DFT results

Task: estimate the r2SCAN+rVV10 result for Na5Bi4 (I4/mmm).
Answer: energy width ΔE of the transparent range above the lowest plasmon resonance 0.00 eV, hyperbolic window width ΔE 0.24 eV, chroma C* 2, CIE 1976 lightness (L*) 89, CIELAB a* -1 and b* color value (+ yellow, − blue) 1

Q: What does r2SCAN give for ordered TlI0.5Br0.5 (P63/mmc)?
A: The atomic volume is 40 Å3/atom.

Q: What does r2SCAN give for Na3AlP2 (Ibam)?
A: The optical dielectric constant calculated with r2SCAN is 5.70.

Task: estimate the HSE06 result for iron mononitride (F-43m).
Answer: theoretical direct gap E_g^dir 2.44 eV and ρ 5.11 g/cm³